First-principles data

[EAM (force field)] Mo3Ti (space group Fm-3m, no. 225), ε_biax = +3% in the (111) plane: strain energy = 32.70 meV per atom, average in-plane normal stress (+ tensile, − compressive) = 10.55 GPa
[EAM (force field)] PdNiAu6 (space group I4/mmm), +1% biaxial strain in the (001) plane: strain energy = 0.854 meV per atom, average in-plane normal stress (+ tensile, − compressive) = 0.824 GPa
[DFT-r2SCAN] Chevrel-phase Mo3S4, uniaxial strain ε = -0.75% along [1-100]: strain energy = 0.296 meV per atom, uniaxial tensile stress (negative in compression) = -0.530 GPa
[PET-OMat-S (machine-learned potential)] CuGa2Hf2Ni3 (space group P3m1, no. 156), uniaxial strain ε = +1.5% along [0001]: strain energy = 1.750 meV per atom, uniaxial tensile stress (negative in compression) = 2.548 GPa
[DFT-PBEsol] Fe6Ge6Hf (space group P6/mmm, no. 191), ε_biax = -1.6% in the (10-10) plane (remark: doubtful): strain energy = 8.029 meV per atom
[DFT-PBEsol] Hf6NiGa2 (space group P-62m), -1% uniaxial strain along [0001] (remark: doubtful): strain energy = 0.992 meV per atom
[r2SCAN+rVV10] As2Ge2Te5 (space group P-3m1, no. 164), uniaxial [0001] strain of +1.5%, laterally clamped: strain energy = 0.687 meV per atom, uniaxial tensile stress (negative in compression) = 0.539 GPa
[PET-MAD-S 1.6 (machine-learned potential)] InNi3S2Sn (space group R-3m, no. 166), ε_biax = +0.75% in the (0001) plane: strain energy = 0.772 meV per atom, average in-plane normal stress (+ tensile, − compressive) = 1.011 GPa
[MACE-MPA-0 (machine-learned potential)] Au4Ti (space group Pnma, no. 62), ε_biax = +1.5% in the (001) plane: strain energy = 5.136 meV per atom, average in-plane normal stress (+ tensile, − compressive) = 3.128 GPa
[DFT-PBEsol] rock-salt YN (space group Fm-3m), +1.12% shear strain between [001] and [110]: strain energy = 0.710 meV per atom, τ = 1.416 GPa
[DFT-PBEsol] AlGaK4Li2P4 (space group I222, no. 23), ε_biax = -1.5% in the (001) plane: strain energy = 2.219 meV per atom, average in-plane normal stress (+ tensile, − compressive) = -1.023 GPa
[GFN1-xTB (tight binding)] GeSi2 (space group P-3m1, no. 164), ε_biax = +1.2% in the (0001) plane: strain energy = 3.384 meV per atom, average in-plane normal stress (+ tensile, − compressive) = 1.948 GPa
[DFT-r2SCAN] Ta2O5 (space group C2/m), +2.4% uniaxial strain along [100], other dimensions held: strain energy = 5.222 meV per atom, uniaxial tensile stress (negative in compression) = 4.262 GPa
[PET-MAD-S 1.6 (machine-learned potential)] Hg2SSe3Zn2 (space group P3m1, no. 156), +2.4% biaxial strain parallel to (0001), zero out-of-plane strain: strain energy = 10.42 meV per atom, average in-plane normal stress (+ tensile, − compressive) = 2.625 GPa
[DFT-r2SCAN] rock-salt CdS (space group Fm-3m), -3% biaxial strain in the (110) plane: strain energy = 17.78 meV per atom, average in-plane normal stress (+ tensile, − compressive) = -4.562 GPa
[PET-MAD-S 1.6 (machine-learned potential)] Hf3ZrO8 (space group Amm2), +3% biaxial strain in the (001) plane: strain energy = 35.74 meV per atom, average in-plane normal stress (+ tensile, − compressive) = 16.35 GPa
[TM] rutile F2Mg, ε_biax = +2% in the (110) plane: strain energy = 5.632 meV per atom, average in-plane normal stress (+ tensile, − compressive) = 4.918 GPa
[N12] Pb2Sn2SeS3 (space group Cmmm), +1% uniaxial strain along [001], other dimensions held: strain energy = 0.543 meV per atom, uniaxial tensile stress (negative in compression) = 0.907 GPa
[rVV10] Sn2Te3 (space group R-3m, no. 166), ε_biax = +3% in the (0001) plane (remark: doubtful): strain energy = 5.420 meV per atom
[EAM (force field)] MoW2 (space group Cmcm, no. 63), +2.4% biaxial strain parallel to (001), zero out-of-plane strain: strain energy = 36.69 meV per atom, average in-plane normal stress (+ tensile, − compressive) = 14.76 GPa
[DFT-r2SCAN] InN6Sc5 (space group P4/mmm, no. 123), ε_biax = -2% in the (001) plane (remark: doubtful): strain energy = 14.13 meV per atom
[PET-OMat-S (machine-learned potential)] ε-Fe3Ge, uniaxial strain ε = +2.4% along [0001]: strain energy = 4.501 meV per atom, uniaxial tensile stress (negative in compression) = 4.969 GPa
[PET-OMat-S (machine-learned potential)] CrCu3 (space group Pmmn, no. 59), +2% biaxial strain parallel to (001), zero out-of-plane strain: strain energy = 8.536 meV per atom, average in-plane normal stress (+ tensile, − compressive) = 5.441 GPa
[DFT-PBEsol] CuF6Tc (space group R-3, no. 148), +1.5% biaxial strain parallel to (0001), zero out-of-plane strain: strain energy = 0.149 meV per atom, average in-plane normal stress (+ tensile, − compressive) = 0.821 GPa
[DFT-PBEsol] zircon O4ScV, ε_biax = +3% in the (001) plane: strain energy = 15.81 meV per atom, average in-plane normal stress (+ tensile, − compressive) = 6.927 GPa
[MACE-MPA-0 (machine-learned potential)] AuAl8 (space group I4/mmm), +1.5% biaxial strain in the (100) plane: strain energy = 1.989 meV per atom, average in-plane normal stress (+ tensile, − compressive) = 1.320 GPa
[MACE-MPA-0 (machine-learned potential)] IrIn2 (space group Fddd), -2.25% uniaxial strain along [100]: strain energy = 4.407 meV per atom, uniaxial tensile stress (negative in compression) = -3.142 GPa
[CHGNet 0.3.0 (machine-learned potential)] Al3Ga2N5 (space group Imm2, no. 44), +2.25% shear deformation between [001] and [100]: strain energy = 1.772 meV per atom, τ = 2.303 GPa
[PET-MAD-S 1.6 (machine-learned potential)] Ir2P2Sr (space group I4/mmm, no. 139), uniaxial strain ε = +3% along [110]: strain energy = 10.44 meV per atom, uniaxial tensile stress (negative in compression) = 5.373 GPa
[PBEsol+D3] AsAu2PSr2 (space group P-6m2, no. 187), uniaxial strain ε = -1.2% along [11-20]: strain energy = 1.282 meV per atom, uniaxial tensile stress (negative in compression) = -1.527 GPa
[EAM (force field)] W (space group Fd-3m, no. 227), ε_biax = +0.75% in the (001) plane: strain energy = 4.893 meV per atom, average in-plane normal stress (+ tensile, − compressive) = 6.231 GPa
[PET-OMat-S+D3(BJ) (machine-learned potential)] F6GaH6InN2 (space group Cm, no. 8), ε_biax = -1% in the (001) plane: strain energy = 0.469 meV per atom, average in-plane normal stress (+ tensile, − compressive) = -0.714 GPa